First-principles data

With DD-RSH-CAM, we obtain for Kr (krypton) in Fm-3m, #225 (biaxially strained by +2% in the (111) plane) a calculated band-gap energy of 12.58 eV. In experiments on unstrained Kr (solid, Fm-3m), the band gap is 11.6 eV (single crystal).
Calculations on ScSb₂ in P4/nmm, #129 with MACE-MPA-0 (machine-learned potential) yield a C11 of 87.32 GPa, a C12 of 61.83 GPa, a C13 of 27.95 GPa, a C33 of 86.06 GPa, a C44 of -256.1 GPa and a max. Γ phonon freq. (computed cell) of 197.5 1/cm.
With HLE16, we obtain for delafossite silver aluminum oxide in R-3m, #166 (under uniaxial strain of -1.5% in the [11-20] direction) (remark: doubtful) a directionally averaged hole effective mass (harmonic mean) of 1.780 m_e.
With BEEF-vdW, we obtain for TaTi in P4/nmm, #129 (biaxially strained by +1.5% in the (100) plane) a mean atomic volume of 18.0 Å3/atom.
With GAM, we obtain for V₉Cu in Cmmm, #65 a mean atomic volume of 13.5 Å3/atom.
Calculations on Al₃ScO₆ in R-3, #148 with DFT-PBEsol yield a shear modulus (VRH average) of 83.53 GPa, a polycrystalline Young's modulus (Hill) of 221.0 GPa, a C11 of 315.8 GPa, a C12 of 153.7 GPa and a C13 of 158.9 GPa.
Calculations on anti-ReO3 cuprous nitride (biaxially strained by +1.6% in the (110) plane) with DFT-HSE06 yield a calculated band-gap energy of 0.86 eV. Experimentally, unstrained Cu3N (anti-ReO3, Pm-3m) has an optical gap of 1.92 eV (UV-vis absorption).
Calculations on RbAu₂PSe₄ in I222, #23 with DD-r²SCANH+SOC yield a calculated lowest direct bandgap of 2.695 eV.
Calculations on cubic potassium hexabromotellurate (uniaxial strain ∥ [001]: -3%, transverse dimensions constant) with MACE-MPA-0+D3(BJ) (machine-learned potential) yield a strain-induced change in total energy of 2.426 meV/atom and a stress along the uniaxial loading direction (positive for tension) of -0.806 GPa.
With DFT-PBEsol, we obtain for CdPb₄Se₃Te₂ in Cm, #8 an electron band mass of 0.15 m_e.
With DFT-r2SCAN, we obtain for Ru2Ir9Co in P4/mmm an average DOS within approximately ±0.4 eV of the Fermi level of 0.898 states/eV per atom and a spin polarisation in the vicinity of the Fermi level of -2.41 %.
With mBEEF, we obtain for Al₃BNP₃ in Cm, #8 an absorption edge at α = 10 μm⁻¹ of 2.956 eV, a R(589 nm) of 26.87 %, a 589 nm refractive index of 3.148, an absorption index k at 589 nm of 0.106, a 193 nm refractive index of 2.219 and an absorption index k at 193 nm of 2.663.
Calculations on PtZn₂Ga in P6₃/mmc, #194 with DFT-PBEsol yield an enthalpy of formation of -0.42 eV per atom.
With DFT-r2SCAN, we obtain for BeZn3TeS3 in Ima2 an electron band mass of 0.24 m_e.
With PET-OMAD-S (machine-learned potential), we obtain for Cu3AgSn5 in I-4m2 a B0 of 73 GPa.
Calculations on FePd (iron palladium) in R-3m, #166 with SevenNet-l3i5 (machine-learned potential) yield a shear modulus (VRH average) of 36.99 GPa, a polycrystalline Young's modulus (Hill) of 104.1 GPa, a C11 of 276.6 GPa, a C12 of 172.1 GPa, a C13 of 154.3 GPa and a C33 of 198.1 GPa.
Calculations on Cr₂Hf₂C₃ in R3m, #160 (biaxially strained by +1% in the (10-10) plane) with DFT-r2SCAN yield an a-axis lattice constant of 3.160 Å, a c-axis length of 27.87 Å, a theoretical density of 10.18 g/cm³, a mean nearest-neighbour distance of 2.090 Å, a shortest C nearest-neighbour distance of 1.897 Å and a first-shell C bond distance (max.) of 2.319 Å.
Calculations on TiWNi2Si2 in P21/m (at 7.5 GPa) with vdW-DF3-opt2 yield a calculated band-gap energy of 0.00 eV.
Calculations on CdZn₄Se₄Te in R3m, #160 (biaxially strained by +1% in the (0001) plane) with DFT-PBEsol yield a mean atomic volume of 24.9 Å3/atom.
With PBE0, we obtain for AgIn₃As₂Te₂ in P-4m2, #115 (+2.25% [001]/[100] shear strain) a calculated band-gap energy of 0.77 eV.
Calculations on Cd₅S₄Se in R3m, #160 (biaxially strained by -1% in the (0001) plane) with DFT-r2SCAN yield a mean atomic volume of 25.8 Å3/atom.
With DFT-HSE06, we obtain for Ga₂Al₄AsBi₅ in P3m1, #156 a calculated band-gap energy of 0.00 eV.
With HSE06+D3, we obtain for C₂H₄N₂O₂ in P2₁/c, #14 a calculated lowest direct bandgap of 4.953 eV and a directionally averaged hole effective mass (harmonic mean) of 2.478 m_e.
With DFT-PBEsol, we obtain for Ti₂Co₃Ni₂Al₃ in P4mm, #99 (at a pressure of 4 GPa) a calculated band-gap energy of 0.00 eV.